Calculated properties

According to PBEsol, hexagonal YIrAl (P-62m) (remark: doubtful) has a c lattice constant of 4.035 Å.
At the HSE06 level, rhombohedral BaSrLaRuO6 (R3) (-1.5% strain applied along the [11-20] axis) (remark: not the ground state) shows a c lattice constant of 14.47 Å, a crystallographic density Dx of 6.176 g/cm³, a mean nearest-neighbor separation of 2.124 Å, a min. Ru–1NN distance of 1.942 Å, a first-shell Ru bond distance (max.) of 1.960 Å and a ⟨ε⊥⟩ of 0.658 %.
At the PBEsol level, tetragonal Sc2RuPt (P4/mmm) (+2% (100) biaxial strain) shows a c lattice constant of 6.424 Å, a crystallographic density Dx of 9.479 g/cm³, a mean nearest-neighbor separation of 2.784 Å, a min. Sc–1NN distance of 2.766 Å, a first-shell Sc bond distance (max.) of 3.336 Å and a strain component in the direction normal to (100) of -1.312 %.
At the r²SCAN level, NiPbO3 (R-3) (remark: doubtful: two programs disagree under PBEsol) shows a c lattice constant of 21.98 Å.
At the r²SCAN level, monoclinic Cu5Sn (P2/m) (remark: doubtful: two programs disagree under PBEsol) shows a c lattice constant of 5.541 Å.